Simulation summary

Within transition-state theory on optB88-vdW//r2SCAN+rVV10, the reaction HfCl4 → HfCl3* + Cl* at a full inhibitor layer of (dimethylamino)trimethylsilane (bound by SiMe3(NMe2) + H* → SiC3H9* + C2H7N; 2.8 per nm²), less one molecule per cell, on ZnO(0001) (wurtzite, hydroxylated, bridging OH 5.6/nm²) (1.44 nm² periodic slab, gas held at 10 Pa) (remark: not checked against measurements; the polar slab has an unscreened field; with estimated vibrations) is found to have a base-10 logarithm of the unimolecular rate constant from the adsorbed state in s⁻¹ at 250 °C of 7.4.
The reaction Ru(EtCp)2 → C14H17Ru* + H* (by C-H scission; Ru(EtCp)2 = bis(ethylcyclopentadienyl)ruthenium) at a full inhibitor layer of (dimethylamino)trimethylsilane (bound by SiMe3(NMe2) + H* → SiC3H9* + C2H7N; 2.7 per nm²), less one molecule per cell, on a-MoO3 surface (4.1 OH nm⁻²) representing the native oxide of molybdenum (1.46 nm² periodic slab, gas held at 10 Pa) was studied in transition-state theory on rev-vdW-DF2//r2SCAN+rVV10 (remark: not checked against measurements; a lower path may exist; a surface atom is drawn up, over an unknown barrier; from a constrained structure, not a true saddle; one patch of a glass that a learned potential made; with estimated vibrations), where its Arrhenius activation energy referenced to the adsorbed state at 250 °C equals 1.28 eV, its base-10 logarithm of the unimolecular rate constant from the adsorbed state in s⁻¹ at 250 °C equals 1.3, its log10 of the back-reaction rate constant in s⁻¹ at 250 °C equals 10.8 and its log₁₀ of the forward reaction rate per surface site (s⁻¹) at 250 °C, back reaction ignored equals -3.6.
Within transition-state theory on optB88-vdW//r2SCAN+rVV10, tricarbonyl(trimethylenemethane)ruthenium adsorbed on a full inhibitor layer of benzaldehyde (bound by benzaldehyde → benzaldehyde*; 2.2 per nm²) on bare TiN(100) (1.78 nm² cell, gas at 10 Pa) (remark: not checked against measurements; with estimated vibrations) is found to have a log10 of the fractional coverage of physisorbed or chemisorbed intact molecules in equilibrium with the gas at 250 °C, not counting reactions of -9.7.
The reaction [C8H17S]* + Hf(NMe2)4 → NMe2* + [C8H17S]Hf(NMe2)3 (Hf(NMe2)4 = tetrakis(dimethylamido)hafnium) at a full inhibitor layer of 1-octanethiol (bound by OctSH → C8H17S* + ½ H2; 6.1 per nm²) on bare tungsten(110) (1.48 nm² supercell) was studied in optB88-vdW//r2SCAN+rVV10 (remark: not checked against measurements; an inhibitor lifts off the surface, over an unknown barrier; from a constrained structure, not a true saddle), where its E_TS − E(separated reactants) equals 10.19 eV and its energy barrier with respect to the adsorbed state equals 10.89 eV.
The reaction Al(iBu)3 → C12H26Al* + H* (by C-H scission; Al(iBu)3 = triisobutylaluminium) at a full inhibitor layer of aniline (bound by aniline → C6H6N* + ½ H2; 2.6 per nm²) on bare Mo(110) (1.54 nm² cell) was studied in rev-vdW-DF2//r2SCAN+rVV10 (remark: not checked against measurements; from a constrained structure, not a true saddle), where its E_TS − E(separated reactants) equals 2.18 eV, its energy barrier with respect to the adsorbed state equals 3.18 eV and its E_TS(inhibited) − E_TS(uninhibited), each at its best site equals 4.31 eV.
Mo(C6H6)2 adsorbed on a full inhibitor layer of acetylacetone (enol) (bound by Hacac + NH2* → C5H7O2* + NH3; 3.4 per nm²), less one molecule per cell, on amorphous Si3N4 with 4.3 NH2 and 4.3 NH per nm² (1.16 nm² cell, gas at 10 Pa) was studied in transition-state theory on rev-vdW-DF2//r2SCAN+rVV10 (remark: not checked against measurements; a structure isn't fully relaxed; one patch of a glass that a learned potential made; the slab has a lower form; with estimated vibrations), where its log10 of the fractional coverage of physisorbed or chemisorbed intact molecules in equilibrium with the gas at 250 °C, not counting reactions equals -7.4.
Within HSE06-D3(BJ)//r2SCAN+rVV10, the reaction Si-H* + Ru(EtCp)2 → Si-Ru(EtCp)* + EtCpH (Ru(EtCp)2 = bis(ethylcyclopentadienyl)ruthenium) on hydrogen-passivated Si0.5Ge0.5(100)-(2×1) surface with a single H on every dimer atom (1.22 nm² supercell) (remark: not checked against measurements; one random arrangement of the alloy) is found to have a ΔE_rxn (separated reactants → adsorbed products) of 0.73 eV, a ΔE, separated reactants → separated products of 2.06 eV and a desorption energy E_des of the gas-phase product of 1.33 eV.
The reaction O-H* + HfCl4 → O-HfCl3* + HCl at a full inhibitor layer of benzoic acid (bound by PhCOOH + OH* → C7H5O2* + H2O; 3.4 per nm²) on amorphous SiO2 surface bearing 4.1 OH groups per nm² (1.45 nm² periodic slab, gas held at 10 Pa) was studied in transition-state theory on r2SCAN+rVV10 (remark: not checked against measurements; one patch of a glass that a learned potential made; the slab has a lower form; with estimated vibrations), where its lg(r_net / s⁻¹) per site, competing pathways excluded, T = 150 °C equals -11.4, its lg(r_net / s⁻¹) per site, competing pathways excluded, T = 250 °C equals -9.4 and its lg(r_net / s⁻¹) per site, competing pathways excluded, T = 350 °C equals -8.1.
Within r2SCAN+rVV10, the reaction C2H2N3* + H2 → triazole + H* at a full inhibitor layer of 1,2,4-triazole (bound by triazole → C2H2N3* + ½ H2; 5.4 per nm²) on bare copper(111) (1.48 nm² supercell) (remark: an unconfirmed saddle) is found to have a H–N separation at the saddle point for the bond that forms of 1.78 Å, an interatomic H–H distance at the TS for a bond that breaks of 0.82 Å, a shorter of the two scissile nitrogen–copper bond distances at the transition state of 1.95 Å, a longer of the two scissile N–Cu bond lengths in the TS geometry of 3.12 Å and a lower bound for the imaginary normal-mode frequency of the first-order saddle point of 52 1/cm.
Within ωB97M-V//r2SCAN+rVV10, tricarbonyl(2,3-dimethylbutadiene)ruthenium adsorbed on a-Al2O3 with 7.2 F/nm² (1.11 nm² supercell) (remark: not checked against measurements; one patch of a glass that a learned potential made; the slab has a lower form) is found to have an adsorption energy of the intact molecule, negative when bound of -1.17 eV.
Within transition-state theory on optB88-vdW//r2SCAN+rVV10, the reaction Mo(PhEt)(PhEt·H)* + H2 → MoH(PhEt)* + PhEt·H2 on amorphous Ta2O5 carrying chemisorbed O-Mo(PhEt)(PhEt·H)* (from Mo(PhEt)2 + O-H*, H added to one PhEt), 4.7 OH per nm² (1.27 nm² periodic slab, gas held at 10 Pa) (remark: not checked against measurements; a lower path may exist; a structure isn't fully relaxed; includes a rearrangement of the surface; one patch of a glass that a learned potential made; the precursor's own reaction is doubtful; the reference surface isn't in its lowest form; the saddle may be that of another motion; the slab has a lower form; the surface rearranged as it relaxed) is found to have a lg(r_net / s⁻¹) per site, competing pathways excluded, T = 150 °C of -4.4, a lg(r_net / s⁻¹) per site, competing pathways excluded, T = 250 °C of -2.6, a lg(r_net / s⁻¹) per site, competing pathways excluded, T = 350 °C of -1.3 and a lg(r_net / s⁻¹) per site, competing pathways excluded, T = 450 °C of -0.4.
The reaction [C4H7O2]* + Hf(NMe2)4 → NMe2* + [C4H7O2]Hf(NMe2)3* (Hf(NMe2)4 = tetrakis(dimethylamido)hafnium) at a full inhibitor layer of butanoic acid (bound by nPrCOOH + OH* → C4H7O2* + H2O; 5.0 per nm²), less one molecule per cell, on amorphous HfO2 with 6.7 OH per nm² (1.19 nm² cell) was studied in r2SCAN+rVV10 (remark: not checked against measurements; a higher saddle may lie on the way; from a constrained structure, not a true saddle; one patch of a glass that a learned potential made), where its E_TS − E(separated reactants) equals 2.20 eV and its energy barrier with respect to the adsorbed state equals 3.06 eV.
Within RPBE//r2SCAN+rVV10, the reaction MoOF3* + H2 → MoHOF2* + HF on disordered RuO2 layer on Ru(0001), with 3.8 OH per nm² (a model of ruthenium's native oxide), carrying the product of O-H* + MoOF4 → O-MoOF3* + HF (1.57 nm² supercell) (remark: not checked against measurements; its electronic state is in doubt; one patch of a glass that a learned potential made) is found to have an energy barrier with respect to the adsorbed state of 1.50 eV, an E_TS − E(separated reactants) of 1.62 eV, a ΔE_rxn (separated reactants → adsorbed products) of 1.31 eV, a ΔE, separated reactants → separated products of 1.06 eV and a desorption energy E_des of the gas-phase product of -0.25 eV.
HfCl4 adsorbed on a full inhibitor layer of butylphosphonic acid (bound by BuPO3H2 + OH* → PC4H10O3* + H2O; 1.4 per nm²) on native oxide of tungsten, modeled as amorphous WO3 with 4.1 OH per nm² (1.46 nm² supercell) was studied in rev-vdW-DF2//r2SCAN+rVV10 (remark: not checked against measurements; one patch of a glass that a learned potential made; the adsorbed precursor has a lower state, perhaps behind a barrier), where its adsorption energy of the intact molecule, negative when bound equals -0.96 eV.
Within transition-state theory on r2SCAN+rVV10 (no better than guessing on published processes), the initial uptake of WF6 with no inhibitor on clean tungsten (110) versus OH-terminated amorphous HfO2 (6.7 OH/nm²) (precursor partial pressure 10 Pa) (remark: this method missed its lab check on sticking probabilities; first steps on ideal surfaces, not a film's selectivity; one patch of a glass that a learned potential made; this approach missed its lab check on selectivity; uptake on HfO2 may be too high) is found to have a log10 of the relative uptake rate on W(110) versus HfO2 at 250 °C of 0.0, a log10 of the relative uptake rate on W(110) versus HfO2 at 400 °C of 0.0 and a log10 of the relative uptake rate on W(110) versus HfO2 at 550 °C of 0.0.
Within r2SCAN+rVV10, the reaction Ru(tmm)(CO)3 → C7H5O3Ru* + H* (by C-H scission; Ru(tmm)(CO)3 = tricarbonyl(trimethylenemethane)ruthenium) at a full inhibitor layer of FC6H4NH2 (bound by FC6H4NH2 → C6H5NF* + ½ H2; 2.5 per nm²) on bare ruthenium(0001) (1.57 nm² supercell) (remark: not checked against measurements; the top may be a constrained point on the way into the layer) is found to have an E_TS − E(separated reactants) of 0.80 eV and an E_TS(inhibited) − E_TS(uninhibited), each at its best site of 4.43 eV.
Within r2SCAN+rVV10, the reaction Si-H* + MoCl5 → Si-Cl* + MoHCl4 on Si(110), with one H on each top Si atom (1.25 nm² cell) is found to have a Si–Cl bond length of the newly formed bond in the product of 2.09 Å.
Within optB88-vdW//r2SCAN+rVV10, an inhibitor layer of aniline (bound by aniline → C6H6N* + ½ H2) on bare tantalum(110) (1.23 nm² supercell) (remark: r2SCAN+rVV10 missed its lab check on layers' densities and losses) is found to have a reaction energy per molecule for raising the grafting density from 0 to 0.8 nm⁻² of -3.20 eV.
Within RPBE//r2SCAN+rVV10, the reaction Hf(MeCp)2Me2 → Hf(MeCp)2Me* + Me* (Hf(MeCp)2Me2 = dimethylbis(methylcyclopentadienyl)hafnium) on bare C54-TiSi2(001) (1.57 nm² cell) (remark: r2SCAN+rVV10 missed its lab check on barriers; includes a rearrangement of the surface; its electronic state is in doubt; the saddle may be that of another motion; the slab has a lower form) is found to have an energy barrier with respect to the adsorbed state of 1.00 eV.
The reaction [C4H9O3P]* + MoCl5 → Cl* + [C4H9O3P]MoCl4* at a full inhibitor layer of butylphosphonic acid (bound by BuPO3H2 → PC4H10O3* + H*; 2.8 per nm²), less one molecule per cell, on Co native oxide surface model: wurtzite CoO(0001), 5.7 OH/nm², all bridging (1.40 nm² periodic slab, gas held at 10 Pa) was studied in transition-state theory on HSE06-D3(BJ)//r2SCAN+rVV10 (remark: not checked against measurements; a lower path may exist; an electron may have moved between the precursor and the surface; from a constrained structure, not a true saddle; in the adsorbed product the ligand only bridges to the surface; its electronic state is in doubt; the product can fall back, so it assumes a further step that takes 1 s; the reference layer relaxed to a lower form; the top may be a constrained point on the way into the layer; with estimated vibrations), where its lg(r_net / s⁻¹) per site, competing pathways excluded, T = 250 °C equals -2.2, its lg(r_net / s⁻¹) per site, competing pathways excluded, T = 400 °C equals -0.1 and its lg(r_net / s⁻¹) per site, competing pathways excluded, T = 550 °C equals -2.3.